First-principles data

crystal & symmetry & system & theory & remark & smallest-magnitude principal value of the ¹¹⁹Sn hyperfine tensor [MHz] & principal ¹¹⁹Sn hyperfine coupling constant of intermediate magnitude [MHz] & largest-magnitude principal value of the ¹¹⁹Sn hyperfine tensor [MHz] \\
\hline
rutile tin dioxide & P4$_2$/mnm, no. 136 & substitutional Hg impurity at the Sn site (HgSn), charge -1, spin 1/2, about C2h symmetry, nucleus: Sn with 6 O at 2.05 to 2.07 Å, 6.73 Å from the atom with the most spin, mean of 2 alike & HSE & the isotropic part lacks core polarization & -10.6 & -10.9 & -18.3 \\